Computed values

## single Au atom on unsupported 1H-phase MoS$_{2}$ monolayer with a Mo vacancy and three of the S atoms bonded to it also missing, cut from the upper face
r2SCAN+rVV10 results
remark: this method missed its lab check
binding energy (at its deepest site, against the free atom, positive if bound): 3.54 eV
energy relative to the free atom (at the transition state for passing through): -2.85 eV
energy relative to bulk Au (at its deepest site): 0.28 eV
energy relative to bulk Au (at the transition state for passing through): 0.97 eV
energy relative to an adatom on the pristine sheet (at its deepest site): -2.50 eV
energy relative to an adatom on the pristine sheet (at the transition state for passing through): -1.81 eV

## the gas-phase dissociative electron attachment e⁻ + CoCl2(C2H4) → CoCl(C2H4) + Cl⁻
PBE0-D3(BJ)//ωB97X-D3(BJ) results
remark: not checked against measurements
thermochemical threshold energy at 0 K: -0.53 eV

## I-adatom-covered HfSi(210) (Si-terminated, axes b < c < a), 1.07 nm² of surface per periodic cell
optB88-vdW//rev-vdW-DF2 results
remark: not checked against measurements
mean formation energy per adsorbate (6.5 per nm², against I2(g)): -1.66 eV
mean formation energy per adsorbate (7.5 per nm², against I2(g)): -1.43 eV

## a free-standing (111) film of 2 cation layers cut from monoclinic (P21/c) Hf0.5Zr0.5O2, Hf and Zr in alternate planes, bare
r2SCAN+rVV10 results
remark: not checked against measurements
surface energy (mean of both faces): 1.60 J/m²
energy relative to the bulk monoclinic (P21/c) phase: 1221.2 meV per cation
magnitude of the difference between its faces' vacuum levels: 0.02 eV

## Au1 La1 (Cmcm), r2SCAN-optimized geometry with lattice parameters a < c < b
DFT-HSE06 results
mean Fermi velocity: 6.42 ×10⁵ m/s

## bare W(110) surface, MoCl5 adsorbed on a full inhibitor layer of butanethiol (bound by BuSH → C4H9* + S* + ½ H2; 2.7 per nm²), cell footprint 1.48 nm²
optB88-vdW//r2SCAN+rVV10 results
remark: not checked against measurements; the inhibitors move aside, over an unknown barrier
molecular adsorption energy (negative if bound): -4.42 eV

## Cu$_{2}$O(100) with 5.6×10¹⁴ cm⁻² bridging OH (copper native oxide model), reaction OH* + AcOH → OAc* + H2O (AcOH = acetic acid), in-plane cell area 1.43 nm², pressure of the gas 10 Pa
transition-state theory on r2SCAN+rVV10 results
remark: this method missed its lab check on sticking probabilities
Arrhenius activation energy of the reaction from the adsorbed state (250 °C): 0.44 eV
log10 of the prefactor of the reaction from the adsorbed state in s⁻¹ (250 °C): 12.5
log10 of the rate constant of the reaction from the adsorbed state in s⁻¹ (250 °C): 8.3
log10 of the reverse rate constant in s⁻¹ (250 °C): 11.4
log10 of the reaction probability per collision (250 °C): -0.9

## the coincidence interface of tetragonal MoSi2(110) with Ta-terminated WC-type TaN(0001), matched at 4:9 surface cells, rotated by 0.1°, TaN strained by 2.8% and 2.5%
DFT-r2SCAN results
remark: an idealized interface
shortest Mo-N distance across the interface: 3.85 Å
shortest Mo-Ta distance across the interface: 2.56 Å
shortest Si-N distance across the interface: 3.72 Å
shortest Si-Ta distance across the interface: 2.53 Å

## Si(110), with one H on each top Si atom, C atom (in C5H9O2; bonded to H and 2 C) of reacted acetylacetone (enol) (turned into C5H9O2 (with H from the slab, on Si)), coverage 0.80 per nm²
r2SCAN+rVV10 results
remark: other products may be lower
bond length C-H: 1.08 Å
shortest bond length C-C: 1.34 Å
longest bond length C-C: 1.50 Å
height above the adsorbate-free surface's top heavy atom: 3.2 Å

## gaseous V(OH)4, name: tetrahydroxovanadium
r2SCAN-D4//ωB97X-D3(BJ) results
remark: not checked against measurements
vertical ionization energy: 8.05 eV
adiabatic ionization energy: 7.46 eV
vertical electron affinity: 0.24 eV
adiabatic electron affinity: 0.89 eV
anion vertical detachment energy: 1.59 eV

## CH$_{3}$NC(CH$_{3}$)NCH* dissociation to CH$_{3}$NC(CH$_{3}$)NC* + H* at the (111) surface of nickel
rev-vdW-DF2 results
remark: this method missed its lab check
activation barrier from the adsorbed reactant: 0.49 eV

## interstitial N at the (211) twin grain boundary in C11b WSi$_{2}$, solute coverage of one atom per 0.85 nm²
DFT-r2SCAN results
remark: not checked against measurements
Rice-Wang change in the work of separation per solute atom (negative if embrittling) (solute at its most stable site on either fracture surface): -1.78 eV
change in the work of separation per area (solute at its most stable site on either fracture surface): -0.33 J/m²
free-surface segregation energy from an interstitial site in bulk WSi2 (negative if bound) (solute at its most stable site on either fracture surface): -4.10 eV

## gaseous H3PO4, name: phosphoric acid
r2SCAN-D4//ωB97X-D3(BJ) results
remark: this method's mean absolute error is over its lab check's limit
vertical ionization energy: 11.11 eV

## Al1 N1, Al-site Pd
DD-RSH-CAM results
distance from the Pd atom to its nearest neighbour, N (charge +2): 1.95 Å
displacement of the Pd atom from the lattice site (charge +2): 0.11 Å
distance from the Pd atom to its nearest neighbour, N (charge +1): 1.98 Å
displacement of the Pd atom from the lattice site (charge +1): 0.08 Å
distance from the Pd atom to its nearest neighbour, N (charge 0): 2.07 Å
displacement of the Pd atom from the lattice site (charge 0): 0.01 Å

## Hf$_{0.5}$Zr$_{0.5}$O$_{2}$:Sn (6.25 cat%) in the monoclinic P21/c phase, zero stress, one Hf$_{15}$Zr$_{15}$Sn$_{2}$O$_{64}$ special quasirandom structure (SQS)
DFT (LDA) results
remark: not checked against measurements
energy relative to the polar Pca21 phase: -38.9 meV per formula unit

## As1 Ga1, N interstitial defect, in the q = -1 charge state
DFT-HSE06 results
remark: from a small supercell, whose images affect the defect strongly; rough, as an atom is too loosely held to be harmonic
on-site force constant of N (softest direction): 1.2 eV/Å²
on-site force constant of N (intermediate direction): 20.2 eV/Å²
on-site force constant of N (stiffest direction): 31.5 eV/Å²